Calculated properties

According to HSE06 on r2SCAN+rVV10 geometries, parallel-stacked 4-layer MoS$_2$ with an AbA BcB AbA BcB sequence (sites lettered from the bottom, anions in capitals, in an applied vertical field D/ε0, positive upward, atoms held fixed) (remark: not checked against measurements) has a computed bandgap at an external field of -2 V/nm of 1.127 eV, a computed bandgap at an external field of 0 V/nm of 1.532 eV and a computed bandgap at an external field of 2 V/nm of 1.081 eV.